Computed values

## 4H-SiC (P63mc), Sc on Si's site next to vanadium (V, which isn't a vacancy) on Si's site, 4H polytype, charge -1, spin 1/2, on the quasi-cubic site of Si and the quasi-cubic site of Si, about C1 symmetry, nucleus: Si with 4 C at 1.82 to 1.89 Å, 3.14 Å from the atom with the most spin
HSE results
remark: the isotropic part lacks core polarization
isotropic ²⁹Si hyperfine coupling a: -29.4 MHz
axial ²⁹Si hyperfine coupling b (A∥ = a + 2b): -2.03 MHz